First-principles data

HfO$_2$ (amorphous) on WSe$_2$ (monolayer), interstitial H (charge -1; 6.6 Å into the amorphous HfO2 from the interface; nearest its centre are H at 0.0 Å, Hf at 1.9 Å and Hf at 2.0 Å) in a stack by PBEsol on HSE06+D3(BJ) geometries (remark: atoms' shifts narrowly missed their lab check; one small model of the interface; includes a wider rearrangement of the stack) -> initial-state O 1s binding energy shift due to the defect, for a single atom 3.7 Å from the defect centre -0.02 eV, initial-state O 1s binding energy shift due to the defect, for a single atom 3.8 Å from the defect centre -0.10 eV
amorphous indium gallium zinc oxide with an atomic ratio of In:Ga:Zn = 2:3:1, O atom (bonded to 2 In and 1 Zn at 1.95 to 2.08 Å), defect-free quenched configuration #4 by LAK on r2SCAN geometries (remark: such values missed their lab check; a learned potential made the glass) -> oxygen-17 quadrupolar coupling C_Q 3.17 MHz
Mo(CO)₆ on 4H-SiC(0001) terminated by one H atom per surface Si atom, not dissociated, surface concentration 1.02E14 cm-2 by rev-vdW-DF2//r2SCAN+rVV10 (remark: not checked against measurements) -> ΔE$_{ads}$ (negative means binding) -0.27 eV
ferroelectric orthorhombic hafnium oxide, point defect C$_{\mathrm{O}}$, 4-coordinate O site, mean O–Hf bond length 2.18 Å, spin-only moments 0 μB (charge +4) and 1 μB (charge +3), charge +3 in a higher-lying local minimum by HISS (remark: it has rearranged away from the named sites; this method missed its lab check) -> (3+/4+) CTL above the VBM 5.06 eV, (3+/4+) CTL below the CBM 1.91 eV
Y at the coincidence interface of Mo(110) with TiN(001), one solute atom per 0.84 nm², matched at 12:10 surface cells, rotated by 26.2°, TiN strained by -1.9% and -4.1% by DFT-r2SCAN (remark: not checked against measurements; an idealized interface, with no sites tried inside the TiN) -> min E$_{seg}$ vs. substitutional solute in bulk Mo (E$_{seg}$ < 0: segregation favored) -1.69 eV
diamond-cubic germanium (Fd-3m), point defect Hg$_{\mathrm{Ge}}$, at the measured lattice, charge -1, spin 1/2, about Cs symmetry, nucleus: Ge with 3 Ge at 2.42 to 2.45 Å and 1 Hg at 2.51 Å, 4.1 Å from the atom with the most spin, mean of 2 alike by DFT-HSE06 (remark: probably depends on the cell's size; sensitive to the k-mesh; the isotropic part lacks core polarization) -> ⁷³Ge principal hyperfine coupling constant of smallest magnitude -2.76 MHz, ⁷³Ge A-tensor principal component (second largest in magnitude) -3.14 MHz, principal component of A(⁷³Ge) with the largest absolute value -10.3 MHz
Ta diffusion in bulk Ir by DFT-r2SCAN (remark: this method missed its lab check) -> relative stability of substitutional Ta (energy above the lowest-energy Ta state there) 0.00 eV, relative energy of the substitutional Ta–vacancy pair on Ir sites, referenced to the most stable Ta state there 1.54 eV
interstitial Sn atom in hydrogenated amorphous carbon (a-C:H) containing 36 at.% H, in charge state 0, mean value across supercells by HSE06 on r2SCAN geometries (remark: not checked against measurements; the glass is a bond-switching model; a lower path may be missing) -> barrier for 10 Å migration out of its deepest site 3.02 eV
clean TaC(100) surface with an adsorbed Bi_3 cluster, lowest-energy flat-lying configuration by r2SCAN+rVV10 -> shortest Bi-Bi distance in the cluster 2.94 Å, shortest interatomic distance to Ta in the surface 3.05 Å, cluster net charge from Bader analysis -0.43 e, sum of the Hirshfeld spin moments of the cluster atoms 0.0 Bohr magnetons, cluster/support interaction energy with the isolated cluster kept at its adsorbed geometry (positive for attraction) 3.80 eV
V_O with added Cl near the a-HfO$_2$/a-SiO$_2$ interface, 2.7 angstroms inside the HfO$_2$ (amorphous) from interface 1 by TASK (remark: one site in one model; a metastable level in HSE06; the glass itself may hold the carrier; the same calculation in HSE06 missed its lab check) -> (-1/-2) charge transition level above the VBM of amorphous HfO$_2$ 4.37 eV, (-2/-3) charge transition level above the VBM of amorphous HfO$_2$ 4.66 eV
acid hydrolysis of the Si-O bond in SiF$_3$-OB(OH)$_2$ (a borosilicate glass cluster model) with H$_3$O⁺ in aqueous solution, with 3 extra explicit water molecules and 1 M etchant, via an associative route by PBE0-D3(BJ)/SMD//B3LYP-D4 (remark: this method missed its lab check; probably too high, as the hydronium must stay beside the bond) -> Gibbs energy of activation at 25 °C taken as the largest increase from the reactants or any preceding minimum 59.8 kJ/mol, log10 of the Eyring rate constant per bond (s⁻¹) at 25 °C and 1 M etchant 2.3
a single Pt adatom on Co(0001) under 3% of biaxial tension by RPBE (remark: not checked against measurements) -> ΔE$_{hop}$, easy direction 0.161 eV
unsupported 3-cation-layer Hf$_{0.5}$Zr$_{0.5}$O$_2$ (101) slab cleaved from the tetragonal P42/nmc phase, hkl relative to a 3.6 Å × 3.6 Å × 5.2 Å cell, alternating Hf and Zr cation planes, each surface covered with 4 H$_2$O per 45 Å² cell by r2SCAN on r2SCAN+rVV10 geometries (remark: the same calculation in r2SCAN+rVV10 missed its lab check; the bare film is only metastable; it may have no barrier to the lower form; only metastable) -> average adsorption energy E$_{ads}$ per H$_2$O molecule, referenced to the clean slab (negative if favourable) -1.124 eV
Si$_2$H$_6$ on CO-covered, Si-terminated NiSi$_2$(111) (CO coverage 7.8 nm⁻²), slab area 1.15 × 10⁻¹⁴ cm² per cell by r2SCAN+rVV10//rev-vdW-DF2 (remark: the same calculation in rev-vdW-DF2 missed its lab check on clean surfaces; the surface itself rearranges; the layer rearranges into a lower form than its reference; the layer has a lower arrangement that the search missed; the layer is metastable) -> binding energy to the surface (negative if bound) -0.50 eV, change in adsorption energy relative to the clean surface (positive = weaker binding) -0.15 eV
amorphous indium gallium zinc oxide with an atomic ratio of In:Ga:Zn = 1:3:2, Ga atom (neighbours O at 1.82, 1.85 and 1.86 Å; nearest metal Ga at 3.04 Å; 1.83 Å from the defect) with the most spin in its sphere at an O vacancy with one H 3.6 Å away (charge 0; as H on metal; the missing O was bonded to 1 Ga and 3 Zn; the metals nearest to the vacant site are Zn at 1.4 Å, Ga at 1.8 Å, Ga at 3.2 Å, Zn at 3.4 Å and Ga at 3.6 Å) by HSE06 on r2SCAN geometries (remark: not checked against measurements; a learned potential made the glass; this method's Ga and In couplings were 30 to 70% too small in two measured radicals; the isotropic part lacks core polarization; this form is never the stable one in HSE06) -> isotropic hyperfine parameter for ⁶⁹Ga 1601 MHz, ⁶⁹Ga hyperfine tensor eigenvalue closest to zero 1529 MHz, principal ⁶⁹Ga hyperfine coupling constant of intermediate magnitude 1533 MHz, principal ⁶⁹Ga hyperfine coupling constant of largest magnitude 1740 MHz
bare Cu(100) surface, ordered monolayer of the sulfonic acid C10H5F17O3S (R-SO3H → RSO3* + ½ H2, R = 1H,1H,2H,2H-perfluorodecyl), molecular coverage 3.16 nm⁻², 1 per periodic cell by optB88-vdW on rev-vdW-DF2 geometries (remark: not checked against measurements; noisy by about 0.05 eV) -> work function Φ of the uncoated substrate 4.85 eV
amorphous InGaZnO4 of low density (5.24 g/cm³), O atom (neighbours Ga at 1.87 Å (which has 4 O), Zn at 1.89 Å (3 O), Zn at 2.06 Å (4 O), Zn at 2.12 Å (4 O); 3.26 Å from the defect) at an O vacancy (charge +2; the missing O was bonded to 2 Ga and 2 Zn; nearest metals Zn at 1.8 Å, Zn at 2.5 Å, Ga at 2.5 Å, Ga at 2.6 Å and Zn at 3.5 Å) by r2SCAN with a full core hole (remark: such values missed their lab check; a learned potential made the glass; includes a lasting rearrangement of the glass) -> O K-edge absorption onset shift relative to the same atom without the defect -0.02 eV, O K-edge XAS spectral centroid relative to that of the same atom in the absence of the defect 0.41 eV
TiSi (Pnma), In on Ti's site by DFT-r2SCAN -> q$_{Bader}$(In) 0.52 e, μ(In) 0 Bohr magnetons, Ω$_{rel}$ 8.2 Å3, minimum In-Si distance 2.59 Å, minimum In-Ti distance 3.09 Å
amorphous Al2O3 with 7.2 F per nm², ligand transfer F* + SiBr4 → Br* + SiFBr3, which hands Br to a top Al atom (originally bonded to 2 O and 2 F), 1.11 nm² cell by r2SCAN+rVV10 (remark: one patch of a glass that a learned potential made; the surface is metastable, as it has a lower form) -> Br-Al separation at the saddle point (bond formed in the reaction) 2.59 Å, Si-F separation at the saddle point (bond formed in the reaction) 2.23 Å, silicon-bromine distance in the transition-state geometry, for the bond that breaks 2.31 Å, fluorine-aluminum distance in the transition-state geometry, for the bond that breaks 1.74 Å, ω$_{imag}$ at the TS, lower bound on its absolute value 65 cm-1
α-cristobalite SiO2(101) with 4.9 single silanols per nm², reaction Mg-O-H* + Zr(NMe2)4 → Mg-O-Zr(NMe2)3* + HNMe2 (next cycle's ligand exchange; following O-H* + MgCp2 → O-Mg(C5H5)* + CpH and then O-Mg(C5H5)* + H2O → O-Mg(OH)* + CpH; the grafted Mg is bonded to two O and one OH of the surface), 1.63 nm² cell by r2SCAN+rVV10 (remark: this method missed its lab check on barriers; a barrierless path may exist; a lower path may exist; the starting surface has a lower form) -> energy barrier relative to the adsorbed reactants 0.36 eV, energy of the transition state with respect to the infinitely separated reactants -1.65 eV, reverse activation barrier E$_a$,r with respect to the adsorbed products 1.14 eV, overall barrier E$_b$ (biggest climb from any state to a downstream state, up to and including desorption) 1.28 eV
bare monoclinic ZrO2(001), etch step CHF3(g) → CF2 (near the surface, with no covalent bond to it) + F (on 2 Zr) + H (on 1 O) (CHF3 breaking its C-F bond), 1.07 nm² cell by ωB97M-V//r2SCAN+rVV10 (remark: not checked against measurements; other bonds change too; the surface is metastable, as it has a lower form) -> activation barrier relative to the adsorbed state 0.82 eV, E$_{TS}$ relative to the separated reactants 0.17 eV, reverse activation barrier, E$_a$,rev 0.78 eV, overall activation barrier (maximum energy increase from any state to a subsequent one) 0.82 eV
zinc-blende ZnS (F-43m), interstitial Li, with the pure elements as reservoirs by r2SCAN with HSE06 band edges (remark: a lower state may be missing; not checked against measurements) -> formation energy for E$_F$ in the middle of the band gap -0.80 eV, energetically most favorable charge state, Fermi level halfway between VBM and CBM 1 e
the aqueous reaction HOCl + SiH2(OH)(GeH3) → HCl + SiH2(OH)(OGeH3), undissociated molecules at 1 mol/L in pure water, no explicit solvent by r2SCAN-D4/SMD//B3LYP-D4 (remark: checked against only a few measurements) -> ΔG$_{rxn}$ at 25 °C -369.5 kJ/mol
bare TiSi$_2$ (001) substrate (C54 phase), F atom (bonded to C, and to Ti of the surface) of intact adsorbed CH3F, areal coverage of 0.64 per square nanometer by r2SCAN on r2SCAN+rVV10 geometries (remark: the thin slab distorts; the surface is metastable, as it has a lower form) -> ground-state q$_{Bader}$(F) -0.70 e, q$_{Bader}$(F) with the core hole (hole charge included) -0.04 e, screening electrons gained by the adsorbate with the core hole (Bader count, which overstates charge transfer) 0.53